| Compound | Theory | Energy relative to the starting structure [eV] |
|---|---|---|
| Si: silicon with 2 Cu and 1 H added, in charge state −1, structure 2db24b | r2SCAN meta-GGA | -0.34 |